Calculated properties

Q: What does r2SCAN+rVV10 give for SiH4 adsorbate on a bare silicon (100) substrate, p(2×2) buckled-dimer surface (coverage 0.85 per nm², reacted: split into SiH3 (on Si) and H (on Si), 1 Si-H bond opened) (remark: this method missed its lab check; other products may be lower)?
A: The reactive adsorption energy from the gas (negative if exothermic) is -1.98 eV.

Q: What does rev-vdW-DF2//r2SCAN+rVV10 give for H2O2 adsorbed on bare amorphous InGaZnO4 (coverage 0.86 per nm², reacted: split into O2H (on Zn) and H (on O), 1 O-H bond opened) (remark: not checked against measurements; one small patch, and a learned potential made the glass; other products may be lower)?
A: The reactive adsorption energy from the gas (negative if exothermic) is -1.48 eV.

Task: estimate the ωB97M-V//r2SCAN+rVV10 result for HBr adsorbed on fluorinated bixbyite Y2O3(111), with 3.1 bridging F per nm² (coverage 0.52 per nm², reacted: split into Br (on Y) and H (on O), 1 Br-H bond opened) (remark: not checked against measurements; other products may be lower).
Answer: reactive adsorption energy from the gas (negative if exothermic) -2.94 eV

Q: What does HSE06-D3//r2SCAN+rVV10 give for HBr adsorbate on a bare germanium (100) substrate, p(2×2) buckled-dimer surface (coverage 0.78 per nm², reacted: split into Br (on Ge) and H (on Ge), 1 Br-H bond opened) (remark: the same calculation in r2SCAN+rVV10 missed its lab check)?
A: The reactive adsorption energy from the gas (negative if exothermic) is -2.14 eV.

Q: What does ωB97M-V//r2SCAN+rVV10 give for Si(OEt)4 adsorbed on dried amorphous SiO2, with strained, exposed Si and 1.4 free OH per nm² (coverage 0.69 per nm², reacted: split into SiC6H15O3 (on O) and C2H5O (on Si), 1 Si-O bond opened) (remark: the same calculation in r2SCAN+rVV10 missed its lab check; one small patch, and a learned potential made the glass; the surface is metastable, as it has a lower form; other products may be lower)?
A: The reactive adsorption energy from the gas (negative if exothermic) is -2.44 eV.

Task: estimate the r2SCAN+rVV10 result for Sn(NMe2)4 adsorbed on bare Rh(111) (coverage 1.01 per nm², reacted: split into SnC6H18N3 (on Rh) and C2H6N (on Rh), 1 Sn-N bond opened) (remark: this method missed its lab check; other products may be lower).
Answer: reactive adsorption energy from the gas (negative if exothermic) -5.07 eV

Task: estimate the rev-vdW-DF2//r2SCAN+rVV10 result for COS on hydroxylated monoclinic HfO2(-111) with 2.3 terminal and 2.3 bridging OH per nm² (coverage 0.76 per nm², reacted: CHSO2 (with OH from the surface, on Hf)) (remark: not checked against measurements; other products may be lower).
Answer: reactive adsorption energy from the gas (negative if exothermic) -0.62 eV

Task: estimate the rev-vdW-DF2 result for AlMe2Cl adsorbed on bare TiN(111), ending in Ti (coverage 1.08 per nm², reacted: split into AlCH3 (on Ti), CH3 (on Ti) and Cl (on Ti), 1 Al-C and 1 Al-Cl bonds opened) (remark: the same calculation in r2SCAN+rVV10 missed its lab check; counts from the monomer, though the vapour can be largely dimers; other products may be lower).
Answer: reactive adsorption energy from the gas (negative if exothermic) -4.75 eV

Q: What does r2SCAN+rVV10 give for HCl over fluorinated m-ZrO2(001) (7.5 F_br per nm²) (coverage 0.93 per nm², reacted: split into Cl (on Zr) and H (on O), 1 Cl-H bond opened) (remark: not checked against measurements)?
A: The reactive adsorption energy from the gas (negative if exothermic) is -1.31 eV.

Q: What does vdW-DF2 give for Si2H6 on clean RuAl(110) (coverage 1.00 per nm², reacted: split into 2 × SiH (on Ru) and 4 × H (on Ru), 4 Si-H and 1 Si-Si bonds opened) (remark: the same calculation in r2SCAN+rVV10 missed its lab check)?
A: The reactive adsorption energy from the gas (negative if exothermic) is -3.41 eV.

Q: What does r2SCAN+rVV10 give for ZnEt2 adsorbed on Mo(110), with half a layer of O in threefold hollows (2×1) (coverage 0.89 per nm², reacted: split into ZnC2H5 (on Mo) and C2H5 (on Mo), 1 Zn-C bond opened) (remark: not checked against measurements; other products may be lower)?
A: The reactive adsorption energy from the gas (negative if exothermic) is -1.91 eV.

Q: What does vdW-DF2 give for CoCp(CO)2 adsorbed on bare Ru(0001) (coverage 0.99 per nm², reacted: split into CoC6H5O (on Ru) and CO (on Ru), 1 Co-C bond opened) (remark: the same calculation in r2SCAN+rVV10 missed its lab check; other products may be lower)?
A: The reactive adsorption energy from the gas (negative if exothermic) is -2.48 eV.

Task: estimate the r2SCAN+rVV10 result for PhSH adsorbed on bare Co(0001) (coverage 1.19 per nm², reacted: split into C6H5S (on Co) and H (on Co), 1 S-H bond opened) (remark: this method missed its lab check; other products may be lower).
Answer: reactive adsorption energy from the gas (negative if exothermic) -3.75 eV

Task: estimate the rev-vdW-DF2//r2SCAN+rVV10 result for an atom of oxygen adsorbed on the GaAs(110) slab with a single OH bound to each uppermost Ga and a single H bound to each uppermost As (coverage 0.74 per nm², reacted: OH (with H from the surface, on As)) (remark: not checked against measurements; the surface is metastable, as it has a lower form; other products may be lower).
Answer: reactive adsorption energy from the gas (negative if exothermic) -5.47 eV

Q: What does ωB97M-V//r2SCAN+rVV10 give for ZrCl4 on hydroxylated β-Ga2O3(010) (5.8 terminal and 5.8 bridging OH per nm²) (coverage 0.73 per nm², reacted: split into ZrCl3 (on Ga and O) and Cl (on Ga), 1 Zr-Cl bond opened) (remark: not checked against measurements; other products may be lower)?
A: The reactive adsorption energy from the gas (negative if exothermic) is -2.68 eV.

Task: estimate the rev-vdW-DF2 result for HCl on W(110) bearing a (2×1) half layer of O at threefold sites (coverage 0.88 per nm², reacted: split into Cl (on W) and H (on W), 1 Cl-H bond opened) (remark: not checked against measurements; other products may be lower).
Answer: reactive adsorption energy from the gas (negative if exothermic) -1.97 eV

Q: What does HSE06-D3//r2SCAN+rVV10 give for N/GaN(0001) (top Ga atoms 3/4 NH2, 1/4 NH3) (coverage 0.95 per nm², reacted: N2H2 (with NH2 from the surface, on Ga)) (remark: not checked against measurements; the slab has an unscreened polarization field; other products may be lower)?
A: The reactive adsorption energy from the gas (negative if exothermic) is -2.58 eV.

Q: What does rev-vdW-DF2//r2SCAN+rVV10 give for BCl3 on bare C-type (bixbyite) In2O3(111) (coverage 0.56 per nm², reacted: split into BCl2 (on O) and Cl (on In), 1 B-Cl bond opened) (remark: not checked against measurements; other products may be lower)?
A: The reactive adsorption energy from the gas (negative if exothermic) is -2.92 eV.

Q: What does r2SCAN+rVV10 give for HCOOH adsorbed on the fluorinated wurtzite ZnO(10-10) surface with a surface F density of 11.9 nm⁻² (coverage 0.75 per nm², reacted: split into CHO2 (on Zn) and H (on O), 1 O-H bond opened) (remark: not checked against measurements; the surface is metastable, as it has a lower form; other products may be lower)?
A: The reactive adsorption energy from the gas (negative if exothermic) is -1.39 eV.

Q: What does RPBE-D3//r2SCAN+rVV10 give for SiCl4 adsorbed on hydroxylated α-Al2O3(1-102), with 4.1 terminal OH and 4.1 bridging OH per nm² (coverage 0.82 per nm², reacted: split into SiCl3 (on O) and Cl (on Al), 1 Si-Cl bond opened) (remark: not checked against measurements; other products may be lower)?
A: The reactive adsorption energy from the gas (negative if exothermic) is -1.51 eV.

Q: What does r2SCAN+rVV10 give for HF adsorbed on AlN(0001), with NH2 on three in four of the top Al atoms and NH3 on the rest (coverage 1.00 per nm², reacted: split into F (on Al) and H (on N), 1 F-H bond opened) (remark: not checked against measurements; the slab has an unscreened polarization field; other products may be lower)?
A: The reactive adsorption energy from the gas (negative if exothermic) is -1.66 eV.

Q: What does vdW-DF2 give for XeF2 adsorbed on bare θ-TaN(0001), ending in Ta (coverage 1.12 per nm², reacted: split into Xe (on Ta) and 2 × F (on Ta), 2 Xe-F bonds opened) (remark: the same calculation in r2SCAN+rVV10 missed its lab check; the surface is metastable, as it has a lower form)?
A: The reactive adsorption energy from the gas (negative if exothermic) is -8.46 eV.

Q: What does RPBE-D3//r2SCAN+rVV10 give for CH3 adsorbed on Si0.5Ge0.5(100)-(2×1), with one H on each dimer atom (coverage 0.82 per nm², reacted: CH4 (with H from the surface, unbound)) (remark: not checked against measurements; one random arrangement of the alloy; other products may be lower)?
A: The reactive adsorption energy from the gas (negative if exothermic) is -1.80 eV.

Q: What does vdW-DF2 give for CoCp(CO)2 adsorbed on Ir(111), with a quarter layer of O in fcc hollows (2×2) (coverage 0.98 per nm², reacted: split into CoC6H5O (on Ir) and CO (on Ir), 1 Co-C bond opened) (remark: not checked against measurements; other products may be lower)?
A: The reactive adsorption energy from the gas (negative if exothermic) is -1.76 eV.

Q: What does RPBE-D3//r2SCAN+rVV10 give for O3 on clean InP(110) (coverage 0.68 per nm², reacted: split into 3 × O (on In and P), 2 O-O bonds opened) (remark: the same calculation in r2SCAN+rVV10 missed its lab check; other products may be lower)?
A: The reactive adsorption energy from the gas (negative if exothermic) is -8.37 eV.